[PBE] PdNiSi (space group P-62m): formation enthalpy = -0.6 eV atom⁻¹
[LDA] MoSeTe (space group Pm, No. 6), 2D sheet, 1 layer (remark: doubtful: it includes the strain energy of another functional's geometry): formation enthalpy = -0.4 eV atom⁻¹
[r²SCAN+D3(BJ)] HgCd₂S₂Se (space group P3m1, No. 156) (remark: doubtful: it includes the strain energy of another functional's geometry): formation enthalpy = -0.6 eV atom⁻¹
[PBEsol] InGaAlN₃ (space group P2₁, No. 4): formation enthalpy = -0.7 eV atom⁻¹